Calculated properties

* Au6 La1 (C2/c), (010) surface, 7.8 Å thick layer: r2SCAN meta-GGA density of states within about 0.2 eV of the Fermi level 0.335 states/eV per atom